Formula & Symmetry & System & Theory & Result \\
\hline
Ir$_{2}$TaGa & Fm$\bar{3}$m, #225 & - & r2SCAN meta-GGA & net spin moment 0.45 μB per atom \\
Hf2N5ScSrY & R3m & - & r2SCAN meta-GGA & volumetric mass density 8.21 g/cm³; formation energy with respect to competing phases 13 meV atom⁻¹; cohesive energy (E$_{coh}$) 6.54 eV per atom; DOS(E$_{F}$) 0.14 per eV per atom \\
YCu$_{3}$O$_{4}$ & Pm$\bar{3}$n, #223 & (110) slab & r2SCAN meta-GGA & surface energy σ 1.10 J m-2 \\
Li2AgAs & Cmcm & - & HSE06 with spin-orbit coupling & computed band-gap energy 0.46 eV \\